Calculated properties

crystal, system, functional, remark, result
α-cristobalite SiO2(101) with 4.9 single silanols per nm², "C atom (in C6H14O3V; bonded to 3 H and C; one of 4 alike) of the adsorbed product of the step O-H* + VO(OiPr)3 → O-VO(OiPr)2* + iPrOH, coverage 0.61 per nm²", PBEsol ΔSCF on r²SCAN+rVV10 geometries, "its lab check passed, but had no case like this; the product may have lower forms", binding energy Eb of the carbon 1s level with respect to the vacuum level of the surface without adsorbates (calibrated to one measured line) 290.50 eV
bare α-Al2O3 (0001) substrate, "C atom (in C2H6N; bonded to 3 H and N; one of 2 alike) of the adsorbed product of the step SiMe2(NMe2)2 → SiMe2(NMe2)* + NMe2*, θ = 0.73 nm⁻²", PBEsol ΔSCF on r²SCAN+rVV10 geometries, "its lab check passed, but had no case like this; the product may have lower forms", binding energy Eb of the carbon 1s level with respect to the vacuum level of the surface without adsorbates (calibrated to one measured line) 289.64 eV
O(2×1)/Mo(110) with threefold-hollow adsorption at θ_O = 0.5, "C atom (bonded to 3 H and C; one of 2 alike) of intact adsorbed ZnEt2, θ = 0.89 nm⁻²", PBEsol ΔSCF on r²SCAN+rVV10 geometries, "its lab check passed, but had no case like this; at best metastable, as a reacted form is lower", Fermi-referenced C 1s XPS binding energy calibrated to a single measured peak 283.84 eV
(0001) surface of ruthenium with every fcc hollow occupied by one hydrogen atom, "C atom (bonded to H and 2 N; C-N 1.32 to 1.34 Å) of intact adsorbed 1,2,4-triazole, θ = 0.99 nm⁻²", RPBE ΔSCF on r²SCAN+rVV10 geometries, "its lab check passed, but had no case like this; a charge-transfer final state, so the main line may lie higher", Fermi-referenced C 1s XPS binding energy calibrated to a single measured peak 286.28 eV
"hydroxylated monoclinic HfO2(-111), with 2.3 terminal OH and 2.3 bridging OH per nm²", "C atom (in C5MoO5; bonded to O and Mo; C-O 1.14 Å, C-Mo 2.08 Å; one of 4 alike) of the adsorbed product of the step Mo(CO)6 → Mo(CO)5* + CO, coverage 0.76 per nm²", HSE06 ΔSCF on r²SCAN+rVV10 geometries, "its lab check passed, but had no case like this; the product may have lower forms", binding energy Eb of the carbon 1s level with respect to the vacuum level of the surface without adsorbates (calibrated to one measured line) 292.61 eV
clean Rh(111), "C atom (bonded to 3 H and N) of intact adsorbed MeNH2, θ = 1.01 nm⁻²", PBEsol ΔSCF on r²SCAN+rVV10 geometries, "its lab check passed, but had no case like this", Fermi-referenced C 1s XPS binding energy calibrated to a single measured peak 285.55 eV
clean Si(100)-p(2×2) with buckled dimers, "C atom (bonded to H and 2 C; one of 4 alike) of intact adsorbed MgCp2, θ = 0.85 nm⁻²", r²SCAN ΔSCF on r²SCAN+rVV10 geometries, "its lab check passed, but had no case like this; partly dissociated, with a bond stretched by over 18%; less sure, as electrons probably drifted into a level that the hole pulls down", binding energy Eb of the carbon 1s level with respect to the vacuum level of the surface without adsorbates (calibrated to one measured line) 289.34 eV